{"compound": "LiC6", "space_group": "Cmmm", "system": "O substitutional on C (O_C), 1/24 substitution", "method": "PBE+D3", "density of states within about 0.4 eV of the Fermi energy [states/eV per atom]": 0.109}
{"compound": "TaNbC2 (11-20) surface", "space_group": "R-3m", "system": "film thickness 6.3 Å", "method": "GGA-PBE", "density of states within about 0.2 eV of the Fermi energy [states/eV per atom]": 0.403}